Simulation summary

Formula, Symmetry, Case, Theory, Result
ordered Cd0.5Zn0.5Ga2O4, F-43m, pressurized to 5 GPa, SevenNet-l3i5 (machine-learned potential), volume per atom 11.1 Å³/atom
Ru4Co3Ni, P4/mmm, -, GGA-PBE, ρ 10.62 g cm⁻³; avg. NN distance rNN 2.535 Å; lattice constant a 3.030 Å; cell length c 10.89 Å; mean bond length between the Ru site and its 8 nearest neighbours 2.539 Å
ZrNb5CN5, P3m1, at 8 GPa, revTPSS, DOS near EF (about ±0.4 eV) 0.401 states/eV per atom
As4 Cu6 Hg3 S12, R3, under uniaxial strain of +0.5% in the [0001] direction, HSE, "computed direct gap Eg,dir 1.171 eV"